First-principles data

| Compound | Case | Theory | Remark | Ga 2p3/2 binding energy shift relative to the substrate peak [eV] |
|---|---|---|---|---|
| amorphous InGaZnO4 with 6.9 OH per nm² | surface Ga atom (bonded to 4 O, and to N of the adsorbate; 0.7 Å below the adsorbate-free surface's top heavy atom) beside reacted ZrCp(NMe2)3 (turned into C11H24N3Zr (with H from the slab, on Ga and O)), coverage 0.86 per nm² | HSE06 ΔSCF on r²SCAN+rVV10 geometries | its lab check passed, but had no case like this; one small patch, and a learned potential made the glass; the surface is metastable, as it has a lower form; other products may be lower | 0.46 |